First-principles data

silane (C2/c, #15), at 6 GPa / HSE06+BSE / binding energy of the lowest direct exciton 0.613 eV / energy of the lowest bright exciton 5.913 eV / onset of strong absorption (10 per μm) 5.852 eV / reflectance at 589 nm 12.35 % / refractive index at 589 nm 2.084
Ca2USb2O10 (C2/m) / HSE06+BSE (remark: doubtful) / binding energy of the lowest direct exciton 2.280 eV / energy of the lowest bright exciton 3.616 eV
La2AsPO8 (I-4, #82), +1% uniaxial strain along [100] / HSE06+BSE (remark: doubtful) / binding energy of the lowest direct exciton 1.036 eV / energy of the lowest bright exciton 5.555 eV / refractive index at 589 nm with excitons 1.932
nitrogen (C2/m, #12) / HSE06+BSE / binding energy of the lowest direct exciton 6.397 eV / energy of the lowest bright exciton 7.646 eV / refractive index at 589 nm with excitons 1.397; vs experiment: N2 (solid): refractive index 1.22 (at 488 nm, 60 K)
YAlCl6 (C2) / HSE06+BSE / binding energy of the lowest direct exciton 1.456 eV / energy of the lowest bright exciton 4.756 eV / refractive index at 589 nm with excitons 1.888
CaZrNb2O8 (I-4m2, #119) / HSE06+BSE / binding energy of the lowest direct exciton 0.473 eV / reflectance at 589 nm 13.43 % / refractive index at 589 nm 2.157
SrTiF6 (R-3m), on the lattice of SrCrF6 / HSE06+BSE / binding energy of the lowest direct exciton 2.865 eV / energy of the lowest bright exciton 4.565 eV / refractive index at 589 nm with excitons 1.678
C9H11NO3 (P1, #1), at 2 GPa / G0W0+BSE / binding energy of the lowest direct exciton 1.286 eV / energy of the lowest bright exciton 4.513 eV / refractive index at 589 nm with excitons 1.783
AlB4N5 (I-4m2, #119), -1.5% biaxial strain in the (100) plane / HSE06+BSE / binding energy of the lowest direct exciton 0.380 eV / refractive index at 589 nm with excitons 2.143
calcium scandate (Fd-3m, #227) / HSE06+BSE / binding energy of the lowest direct exciton 0.691 eV / energy of the lowest bright exciton 5.166 eV / refractive index at 589 nm with excitons 2.033
Ba3WO6 (Fm-3m), at 15 GPa / HSE06+BSE / binding energy of the lowest direct exciton 0.619 eV / energy of the lowest bright exciton 3.471 eV / refractive index at 589 nm with excitons 2.164
Ba2LaTaO6 (C2/m, #12) / HSE06+BSE (remark: doubtful) / binding energy of the lowest direct exciton 0.614 eV / refractive index at 589 nm with excitons 2.187
Li5HCl4 (I4/mmm, #139), +2% uniaxial strain along [110] / HSE06+BSE / binding energy of the lowest direct exciton 1.135 eV / energy of the lowest bright exciton 4.679 eV / refractive index at 589 nm with excitons 1.909
silicon disulfide (I4/mcm, #140), on the lattice of SiSe2 / HSE06+BSE / binding energy of the lowest direct exciton 1.584 eV / refractive index at 589 nm with excitons 2.030
TlInF6 (R-3) / HSE06+BSE / binding energy of the lowest direct exciton 1.107 eV / refractive index at 589 nm with excitons 1.674
YScO4 (Cm, #8) / HSE06+BSE / binding energy of the lowest direct exciton 1.115 eV / energy of the lowest bright exciton 4.363 eV / refractive index at 589 nm with excitons 2.119